Formula & Symmetry & Case & Functional & Result \\
\hline
CaMgSc2Zn4 & R-3m & - & DFT (LDA) & DOS within ~0.4 eV of E$_F$ 0.561 states/eV per atom \\
TiMoSe3Te & P3m1 & - & DFT (r2SCAN) & DOS within ~0.4 eV of E$_F$ 0.362 states/eV per atom \\
Nb2MnFe2Al & Cmcm & - & DFT (r2SCAN) & DOS within ~0.4 eV of E$_F$ 0.701 states/eV per atom; near-E$_F$ spin polarization 20.81 %; G$_H$ 107.5 GPa; polycrystalline Young's modulus (Hill) 267.9 GPa; maximum atom-resolved spin moment 2.131 μ_B; mixing energy relative to Nb$_2$Mn$_3$Al and Nb$_2$Fe$_3$Al in the P63/mmc structure -21.93 meV/atom \\
monoclinic Ir$_6$Ti$_6$Zr$_5$Y & Cm, no. 8 & intermediate defect pair & r2SCAN+D3(BJ) & DOS within ~0.4 eV of E$_F$ 0.734 states/eV per atom \\
V2HfTa2C5 & R3m & N substituting for C (next to 3 Hf and 3 Ta), 1 in 20 & HISS & DOS within ~0.4 eV of E$_F$ 0.224 states/eV per atom \\
Zr2Te5S & Pm & - & r2SCAN+D3(BJ) & DOS within ~0.4 eV of E$_F$ 0.184 states/eV per atom; mixing energy relative to ZrS$_3$ and ZrTe$_3$ in the P21/m structure 28.30 meV/atom \\
orthorhombic NiCo$_4$Fe$_3$B$_4$ & Cmm2, no. 35 & Ag replacing Fe (next to 4 B, 8 Co, 1 Fe and 2 Ni), 1 out of 9 & DFT (r2SCAN) & DOS within ~0.4 eV of E$_F$ 0.575 states/eV per atom; near-E$_F$ spin polarization -56.25 %; net spin magnetic moment per cell 35.48 μ_B; maximum atom-resolved spin moment 2.655 μ_B \\
Cu3Au-type InPt$_3$ & - & W replacing In, 1 out of 8 & DFT (PBEsol) & DOS within ~0.4 eV of E$_F$ 0.563 states/eV per atom \\